Simulation summary

- CCCHCHCC* dissociation into CCHCHCC* and C* on Mo(111): harmonic transition-state theory on RPBE//rev-vdW-DF2 log10 of the forward rate constant in s⁻¹ (200 °C) 1.8, log10 of the forward rate constant in s⁻¹ (300 °C) 3.8, log10 of the forward rate constant in s⁻¹ (400 °C) 5.2, log10 of the backward rate constant in s⁻¹ (300 °C, per site at unit coverages) 8.9
- reaction Ru(acac)3* + O* → Ru(acac)2* + CH3C(O)2CHC(CH3)O* on Ru(0001) precovered with 5.0 O per nm², 1.59 nm² cell, acac: acetylacetonate: harmonic transition-state theory on rev-vdW-DF2 (remark: this method missed its lab check on clean surfaces' barriers; the barrier may be far too high, as the path may not begin at the reactant's lowest pose; the barrier may be too low, as DFT didn't follow the whole path; DFT didn't follow the whole path; may be too fast, as any rise to the separated fragments isn't counted) log10 of the forward rate constant in s⁻¹ (200 °C, per site at unit coverages) -5.8, log10 of the forward rate constant in s⁻¹ (300 °C, per site at unit coverages) -2.6, log10 of the forward rate constant in s⁻¹ (400 °C, per site at unit coverages) -0.3